With r2SCAN, we obtain for Tl₂HgPdF₆ (space group C2/m) a formation energy of -1.69 eV/atom.

Calculations on ordered K₀.₅Na₀.₅MnO₂ (space group Pm) with r2SCAN+U yield a formation energy of -1.96 eV/atom.

With r2SCAN+U, we obtain for NaFe2F6 (space group C2) a formation energy of -2.67 eV/atom.

Calculations on inverse spinel magnesium thioindate (space group Imma) with r2SCAN yield a formation energy of -1.04 eV/atom.

Calculations on Sr₂CoFeO₆ (space group P4₂/mnm) with r2SCAN+U yield a formation energy of -2.06 eV/atom.

With r2SCAN+U, we obtain for K₆Ni₅Mn₆O₂₃ (space group P1̄) a formation energy of -1.64 eV/atom.

With r2SCAN, we obtain for NaScBe4P4 (space group P-3m1) a formation energy of -0.71 eV/atom.

Calculations on Co₂O₂(SO₄)·2H₂O (space group I4̄) with r2SCAN+rVV10 yield a formation energy of -1.27 eV/atom.

With r2SCAN+D3, we obtain for AgCu₂TaTe₄ (space group P4̄2m) a formation energy of -0.26 eV/atom.

Calculations on Sm3Y3MoTe2 (space group P-62m) with r2SCAN yield a formation energy of -0.68 eV/atom.

With r2SCAN+rVV10, we obtain for (H3O)UO2(PO4) (space group P21/c) a formation energy of -2.19 eV/atom.

With r2SCAN+rVV10, we obtain for CaCuGe₂O₆ (space group C2/c) a formation energy of -1.99 eV/atom.

With r2SCAN, we obtain for WNiBe (space group Cmcm) a formation energy of -0.20 eV/atom.

Calculations on lutetium mononitride (space group Fm3̄m) with r2SCAN yield a formation energy of -2.07 eV/atom. Experimentally, it has a formation enthalpy of -72.2 kcal/mol (NaCl type).

Calculations on HgTl2S (space group R-3m) (no spin) with r2SCAN+rVV10 yield a formation energy of -0.26 eV/atom.

With r2SCAN+rVV10, we obtain for RbMgAs (space group P4/nmm) a formation energy of -0.84 eV/atom.

Calculations on YNb3O6 (space group Immm) with r2SCAN yield a formation energy of -2.90 eV/atom.

With r2SCAN+rVV10, we obtain for antiperovskite Eu₃SnO a formation energy of -1.80 eV/atom.

Calculations on Ti₃V₃Sn₂ (space group R32) with r2SCAN yield a formation energy of -0.22 eV/atom.

With r2SCAN, we obtain for YbB2C2 (space group P4/mbm) a formation energy of -0.50 eV/atom.

Calculations on OsOF₃ (space group Cc) with r2SCAN+rVV10 yield a formation energy of -1.75 eV/atom.

Calculations on Rb₂TeS₂ (space group C2/c) with r2SCAN+rVV10 yield a formation energy of -0.97 eV/atom.

With r2SCAN, we obtain for Rb₃SbS₄ (space group Cmc2₁) a formation energy of -1.07 eV/atom.

With r2SCAN+rVV10, we obtain for 1T-SnSe2 (space group P-3m1) a formation energy of -0.44 eV/atom. In experiments on SnSe2 (P-3m1), the formation enthalpy is -124.7 kJ/mol (298 K).